r²SCAN predicts that an ordered alloy with Zr on 1 of 16 W sites in W (Im-3m) (neutral W15Zr cell of symmetry Pm-3m, in tension along [100], other stresses relaxed) has a spacing of the W-W neighbours stretched most by the load at 0% strain in tension of 3.218 Å, a spacing of the W-W neighbours stretched most by the load at 1% strain in tension of 3.253 Å, a spacing of the W-W neighbours stretched most by the load at 2.5% strain in tension of 3.305 Å, a spacing of the W-W neighbours stretched most by the load at 5% strain in tension of 3.394 Å, a spacing of the W-W neighbours stretched most by the load at 7.5% strain in tension of 3.484 Å and a spacing of the W-W neighbours stretched most by the load at 10% strain in tension of 3.579 Å.